Simulation summary

Compound & Space group & Method & Atomic volume [Å³/atom] \\
\hline
InAlSb2 & P-4m2, no. 115 & LAK & 34 \\